{"formula": "monoclinic Al4 Ni1", "sg": "C2/m", "case": "under 5 GPa", "xc": "PBE", "electronic density of states near the Fermi level (within about 0.2 eV) [states/eV per atom]": 0.362}
{"formula": "tetragonal Al1 Ga2 N4 Sb1", "sg": "P4̄2m", "xc": "revTPSS", "electronic density of states near the Fermi level (within about 0.2 eV) [states/eV per atom]": 0.292}
{"formula": "tetragonal N2 Nb1 Ta1", "sg": "P4/mmm", "xc": "PBE", "lattice constant a [Å]": 3.122, "unit cell dimension c [Å]": 4.420, "density [g/cc]": 11.64, "mean distance to the closest neighbouring atom [Å]": 2.207}
{"formula": "orthorhombic Ge1 Hf1 O8 Si2", "sg": "Pmmm", "xc": "HSE06@PBE", "computed E_g [eV]": 3.50}